At the BEEF-vdW on rev-vdW-DF2 geometries level, an ordered monolayer of the carboxylic acid C12H25NO2 (R-COOH → RCOO* + ½ H2, R = 11-aminoundecyl) on bare W(110) (4.72 molecules per nm², 1 per cell) (remark: this kind of calculation missed its lab check; such changes were mostly too negative; a carboxylate has bent over, and binds through its carbon too) shows a ΔΦ of -1.82 eV.

According to optB88-vdW on rev-vdW-DF2 geometries, an ordered monolayer of the phosphonic acid C12H27O3P (R-PO(OH)2 → RPO3H* + H*, R = dodecyl, H* on a surface anion) on bare AlN(10-10) (4.32 molecules per nm², 2 per cell) (remark: this kind of calculation missed its lab check; such changes were mostly too negative; protons moved, so the layer isn't quite the equation's product; the molecules pull a cation off the surface, and may etch it) has a work function shift relative to the uncoated surface, from the vacuum potential step in the absence of band bending of -0.76 eV.

According to rev-vdW-DF2, an ordered monolayer of the carboxylic acid C9H18O2 (R-COOH → RCOO* + ½ H2, R = octyl) on uncoated ZrN(100) substrate (3.82 molecules per nm², 2 per cell) (remark: this kind of calculation missed its lab check; such changes were mostly too negative) has a ΔΦ of 0.14 eV.

At the r2SCAN+rVV10 on rev-vdW-DF2 geometries level, an ordered monolayer of the phosphonic acid C10H6F17O3P (R-PO(OH)2 → RPO3H* + H*, R = 1H,1H,2H,2H-perfluorodecyl, H* on a surface anion) on bare (001) surface of the monoclinic polymorph of ZrO₂ (1.86 molecules per nm², 1 per cell) (remark: this kind of calculation missed its lab check; such changes were mostly too negative; the surface may rebuild to a lower form; protons moved, so the layer isn't quite the equation's product; includes a rearrangement of the surface; the reference surface relaxed to a lower form) shows a work function shift relative to the uncoated surface, from the vacuum potential step in the absence of band bending of -0.59 eV.

At the r2SCAN+rVV10 on rev-vdW-DF2 geometries level, an ordered monolayer of the phosphonic acid C11H25O4P (R-PO(OH)2 → RPO3H* + ½ H2, R = 11-hydroxyundecyl) on bare Ni(111) surface (3.21 molecules per nm², 1 per cell) (remark: this kind of calculation missed its lab check; such changes were mostly too negative) shows a ΔΦ of -1.09 eV.

According to optB88-vdW on rev-vdW-DF2 geometries, an ordered monolayer of the silanetriol C4H12O3Si (O-H* + R-Si(OH)3 → O-Si(OH)2R* + H2O, R = butyl) on 4H-SiC(0001), with one OH on each top Si atom (4.07 molecules per nm², 1 per cell) (remark: this kind of calculation missed its lab check; on the hexagonally stacked one of this polytype's two terraces; such changes were mostly too negative; the silanes aren't cross-linked; the uncoated slab has two close forms, which differ in work function) has a work function shift relative to the uncoated surface, from the vacuum potential step in the absence of band bending of 0.82 eV.

At the r2SCAN+rVV10 on rev-vdW-DF2 geometries level, an ordered monolayer of the phosphonic acid C10H6F17O3P (R-PO(OH)2 → RPO3H* + ½ H2, R = 1H,1H,2H,2H-perfluorodecyl) on unpassivated θ-TaN(0001), Ta-terminated (2.69 molecules per nm², 1 per cell) (remark: this kind of calculation missed its lab check; such changes were mostly too negative; a packing that reacted further is lower, so the layer may not last) shows a ΔΦ of -2.01 eV.

According to BEEF-vdW on rev-vdW-DF2 geometries, an ordered monolayer of the phosphonic acid C11H25O4P (R-PO(OH)2 → RPO3H* + ½ H2, R = 11-hydroxyundecyl) on bare Au(111) surface (3.92 molecules per nm², 2 per cell) (remark: this kind of calculation missed its lab check; such changes were mostly too negative; without the herringbone reconstruction) has a ΔΦ of 0.36 eV.

According to optB88-vdW on rev-vdW-DF2 geometries, an ordered monolayer of the thiol C11H22S (R-SH → RS* + ½ H2, R = undec-10-enyl) on bare Ta(110) surface (3.72 molecules per nm², 2 per cell) (remark: this kind of calculation missed its lab check; such changes were mostly too negative; noisy by about 0.05 eV) has a ΔΦ of -1.86 eV.

According to rev-vdW-DF2, an ordered monolayer of the carboxylic acid C13H26O2 (R-COOH → RCOO* + H*, R = dodecyl, H* on a surface anion) on bare La₂O₃(0001) in its hexagonal polymorph (4.99 molecules per nm², 2 per cell) (remark: this kind of calculation missed its lab check; such changes were mostly too negative; includes a rearrangement of the surface) has a work function shift relative to the uncoated surface, from the vacuum potential step in the absence of band bending of -0.44 eV.

According to rev-vdW-DF2, an ordered monolayer of the thiol C12H23F3S (R-SH → RS* + ½ H2, R = 12,12,12-trifluorododecyl) on bare Rh(111) surface (4.6 molecules per nm², 2 per cell) (remark: this kind of calculation missed its lab check; such changes were mostly too negative) has a ΔΦ of 0.16 eV.

At the r2SCAN+rVV10 on rev-vdW-DF2 geometries level, an ordered monolayer of the carboxylic acid C13H26O2 (R-COOH → RCOO* + ½ H2, R = dodecyl) on bare Pt(111) surface (3.75 molecules per nm², 1 per cell) (remark: this kind of calculation missed its lab check; such changes were mostly too negative) shows a ΔΦ of -1.84 eV.